Calculated properties

TASK on r2SCAN+rVV10 geometries run on short-circuited TiN(111)/ZrO₂(001)/TiN(111) capacitor with a polar Pca2_1 film and Ti-terminated electrodes, 8 cation planes thick, rock-salt TiN strained to fit the film, abrupt single-domain model, polarization counted from cubic fluorite, with 1/2 H added for each outermost cation at its top interface, polarized toward the top interface (remark: the same calculation in HSE06 missed its lab check) finished: electron injection barrier at the electrode from which the polarization points away = 1.08 eV, electron Schottky barrier height with polarization pointing toward the interface = 0.84 eV, hole injection barrier at the electrode from which the polarization points away = 4.05 eV, hole Schottky barrier height with polarization pointing toward the interface = 4.29 eV
RPBE on r2SCAN+rVV10 geometries run on orthorhombic (Pca2_1) ZrO₂(001) ferroelectric capacitor with W(110) electrodes at zero bias, 8 cation planes, bcc W electrodes strained to the film, abrupt interfaces, single domain, P relative to cubic fluorite, top interface with 1/2 O removed and 1/2 F added per outermost cation, P pointing toward the top interface (remark: the same calculation in HSE06 missed its lab check) finished: electron injection barrier at the electrode from which the polarization points away = 1.37 eV, electron Schottky barrier height with polarization pointing toward the interface = 1.35 eV, hole injection barrier at the electrode from which the polarization points away = 2.58 eV, hole Schottky barrier height with polarization pointing toward the interface = 2.60 eV
PBEsol on r2SCAN+rVV10 geometries run on shorted thin-film capacitor of wurtzite-structured AlN(0001) with Ti-terminated TiN(111) as top and bottom electrodes, 8 cation planes thick, rock-salt TiN strained to fit the film, abrupt single-domain model, with 1/3 N removed for each outermost cation at its top interface, polarized away from the top interface (remark: the same calculation in HSE06 missed its lab check) finished: electron injection barrier at the electrode from which the polarization points away = 0.87 eV, electron Schottky barrier height with polarization pointing toward the interface = 2.08 eV, hole injection barrier at the electrode from which the polarization points away = 3.39 eV, hole Schottky barrier height with polarization pointing toward the interface = 2.18 eV
LDA on r2SCAN+rVV10 geometries run on short-circuited stack of SrO-terminated SrRuO₃(001) bottom electrode, tetragonal P4mm BaTiO₃ (001) film and Pt(001) top electrode, thickness 17 cation planes, TiO₂ ending, SrRuO₃ (cubic perovskite) and Pt (fcc) strained to fit the film, abrupt monodomain, downward polarization (remark: the same calculation in HSE06 missed its lab check; sensitive to spin; a band edge is near the Fermi level in r2SCAN+rVV10, so carriers may spill into the film) finished: electron injection barrier at the electrode from which the polarization points away = 0.23 eV, electron Schottky barrier height with polarization pointing toward the interface = -0.03 eV, hole injection barrier at the electrode from which the polarization points away = 1.54 eV, hole Schottky barrier height with polarization pointing toward the interface = 1.81 eV
PBEsol on r2SCAN+rVV10 geometries run on orthorhombic (Pca2_1) ZrO₂(111) ferroelectric capacitor with Ru(0001) electrodes at zero bias, 6 cation planes thick, hcp Ru strained to fit the film, abrupt single-domain model, polarization counted from cubic fluorite, with 1/2 H added for each outermost cation at its top interface, polarized toward the top interface (remark: the same calculation in HSE06 missed its lab check) finished: electron injection barrier at the electrode from which the polarization points away = 1.38 eV, electron Schottky barrier height with polarization pointing toward the interface = 1.46 eV, hole injection barrier at the electrode from which the polarization points away = 2.45 eV, hole Schottky barrier height with polarization pointing toward the interface = 2.37 eV
PBEsol on r2SCAN+rVV10 geometries run on orthorhombic (Pca2_1) Hf₀.₅Zr₀.₅O₂(001) ferroelectric capacitor with Mo(110) electrodes at zero bias, 8 cation planes thick, ordered alloy, bcc Mo strained to fit the film, abrupt single-domain model, polarization counted from cubic fluorite, with Zn in place of all the outermost cations and 1 O removed for each outermost cation at its top interface, polarized toward the top interface (remark: the same calculation in HSE06 missed its lab check; the film became distorted at an interface) finished: electron injection barrier at the electrode from which the polarization points away = 1.39 eV, electron Schottky barrier height with polarization pointing toward the interface = 1.46 eV, hole injection barrier at the electrode from which the polarization points away = 2.61 eV, hole Schottky barrier height with polarization pointing toward the interface = 2.55 eV
r2SCAN+rVV10 run on short-circuited Ru/wz-Zn₀.₆₇Mg₀.₃₃O/Ru heterostructure with all layers (0001)-oriented, abrupt-interface single-domain model, film of 8 cation layers, zigzag-chain ordering of the minority cation, hcp Ru coherently strained to the film (remark: the same calculation in HSE06 missed its lab check; a band edge is near the Fermi level in r2SCAN+rVV10, so carriers may spill into the film) finished: electron injection barrier at the electrode from which the polarization points away = -0.27 eV, electron Schottky barrier height with polarization pointing toward the interface = 0.78 eV, hole injection barrier at the electrode from which the polarization points away = 2.40 eV, hole Schottky barrier height with polarization pointing toward the interface = 1.34 eV
PBEsol with a finer k-mesh on r2SCAN+rVV10 geometries run on short-circuited Ru/wz-AlN/Ru heterostructure with all layers (0001)-oriented, 8 cation planes thick, hcp Ru strained to fit the film, abrupt single-domain model, with 1/3 N added for each outermost cation at its top interface, polarized toward the top interface (remark: the same calculation in HSE06 missed its lab check) finished: electron injection barrier at the electrode from which the polarization points away = 2.60 eV, electron Schottky barrier height with polarization pointing toward the interface = 2.52 eV, hole injection barrier at the electrode from which the polarization points away = 1.62 eV, hole Schottky barrier height with polarization pointing toward the interface = 1.70 eV
spin-polarized r2SCAN+rVV10 on geometries relaxed without spin run on short-circuited Pt(111)/wurtzite Al₀.₆₇Sc₀.₃₃N(0001)/Pt(111) capacitor, 8 cation planes thick, ordered alloy with zigzag chains of the rarer cation, at +1% biaxial strain, fcc Pt strained to fit the film, abrupt single-domain model (remark: the same calculation in HSE06 missed its lab check) finished: electron injection barrier at the electrode from which the polarization points away = 1.74 eV, electron Schottky barrier height with polarization pointing toward the interface = 1.94 eV, hole injection barrier at the electrode from which the polarization points away = 1.33 eV, hole Schottky barrier height with polarization pointing toward the interface = 1.13 eV
PBEsol on r2SCAN+rVV10 geometries run on orthorhombic (Pca2_1) Hf₀.₅Zr₀.₅O₂(111) ferroelectric capacitor with Ru(0001) electrodes at zero bias, 6 cation planes thick, ordered alloy, hcp Ru strained to fit the film, abrupt single-domain model, polarization counted from cubic fluorite, with Sc in place of all the outermost cations and 1/2 O removed for each outermost cation at its top interface, polarized toward the top interface (remark: the same calculation in HSE06 missed its lab check) finished: electron injection barrier at the electrode from which the polarization points away = 1.55 eV, electron Schottky barrier height with polarization pointing toward the interface = 1.86 eV, hole injection barrier at the electrode from which the polarization points away = 2.44 eV, hole Schottky barrier height with polarization pointing toward the interface = 2.13 eV
PBEsol with a finer k-mesh on r2SCAN+rVV10 geometries run on short-circuited TaN(111)/Hf₀.₅Zr₀.₅O₂(001)/TaN(111) capacitor with a polar Pca2_1 film and Ta-terminated electrodes, 8 cation layers thick, ordered alloy, rock-salt TaN strained to match the film, abrupt interfaces, single domain, polarization referenced to cubic fluorite, 1/2 extra O per outermost cation at the top interface, polarization pointing toward that interface (remark: the same calculation in HSE06 missed its lab check; an electrode reconstructed) finished: electron injection barrier at the electrode from which the polarization points away = 0.82 eV, electron Schottky barrier height with polarization pointing toward the interface = 0.94 eV, hole injection barrier at the electrode from which the polarization points away = 3.23 eV, hole Schottky barrier height with polarization pointing toward the interface = 3.11 eV
TASK on r2SCAN+rVV10 geometries run on short-circuited Ru/wz-Al₀.₆₇Sc₀.₃₃N/Ru heterostructure with all layers (0001)-oriented, 8 cation planes thick, ordered alloy with zigzag chains of the rarer cation, hcp Ru strained to fit the film, abrupt single-domain model, with 1 N added for each outermost cation at its top interface, polarized toward the top interface (remark: the same calculation in HSE06 missed its lab check) finished: electron injection barrier at the electrode from which the polarization points away = 1.95 eV, electron Schottky barrier height with polarization pointing toward the interface = 2.43 eV, hole injection barrier at the electrode from which the polarization points away = 2.07 eV, hole Schottky barrier height with polarization pointing toward the interface = 1.59 eV
PBEsol with a finer k-mesh on r2SCAN+rVV10 geometries run on shorted capacitor of wurtzite Al0.67Sc0.33N (0001) on Pt(111) and under W-ended WN(0001), 8 cation planes thick, ordered alloy with zigzag chains of the rarer cation, fcc Pt and NiAs-type WN strained to fit the film, abrupt single-domain model, polarized away from the top interface (remark: the same calculation in HSE06 missed its lab check) finished: electron injection barrier at the electrode from which the polarization points away = 0.53 eV, electron Schottky barrier height with polarization pointing toward the interface = 1.90 eV, hole injection barrier at the electrode from which the polarization points away = 2.39 eV, hole Schottky barrier height with polarization pointing toward the interface = 1.02 eV
RPBE on r2SCAN+rVV10 geometries run on short-circuited capacitor of (001)-oriented monoclinic HfO₂ (space group P21/c) with (0001)-oriented ruthenium electrodes, 8 cation planes thick, clamped to the polar phase's lattice, twofold axis a along the polar phase's long axis, hcp Ru strained to fit the film, abrupt single-domain model (remark: the same calculation in HSE06 missed its lab check; the electrode is strained by up to 6.4%) finished: Schottky barrier for electrons, averaged over the two electrodes = 1.33 eV, mean VBO of the two electrode interfaces (EF − EV) = 2.91 eV
LDA on r2SCAN+rVV10 geometries run on shorted BaTiO₃-based FeCAP (P4mm phase, (001) orientation) with Al(001) electrodes, 16 cation planes thick, ending in TiO2 below and BaO above, fcc Al strained to fit the film, started as one domain, polarized toward the top interface, polarity named as it started (remark: the same calculation in HSE06 missed its lab check; the film split into two opposed domains, so its polarization and field are only means; an electrode reconstructed; carriers spilled into the film in r2SCAN+rVV10, so barriers and fields reflect a pinned band edge, not the interface; rough, as the potential in the film isn't linear) finished: electron injection barrier at the electrode from which the polarization points away = -0.22 eV, electron Schottky barrier height with polarization pointing toward the interface = -0.61 eV, hole injection barrier at the electrode from which the polarization points away = 1.93 eV, hole Schottky barrier height with polarization pointing toward the interface = 2.31 eV
RPBE on r2SCAN+rVV10 geometries run on shorted thin-film capacitor of wurtzite-structured Al₀.₆₇Sc₀.₃₃N(0001) with Ti-terminated TiN(111) as top and bottom electrodes, 8 cation planes thick, ordered alloy with zigzag chains of the rarer cation, rock-salt TiN strained to fit the film, single domain, with Y in place of all the outermost cations at its top interface, polarized away from the top interface (remark: the same calculation in HSE06 missed its lab check; the electrode is strained by up to 5.6%; carriers spilled into the film in r2SCAN+rVV10, so barriers and fields reflect a pinned band edge, not the interface) finished: electron injection barrier at the electrode from which the polarization points away = -0.68 eV, electron Schottky barrier height with polarization pointing toward the interface = 1.76 eV, hole injection barrier at the electrode from which the polarization points away = 3.86 eV, hole Schottky barrier height with polarization pointing toward the interface = 1.42 eV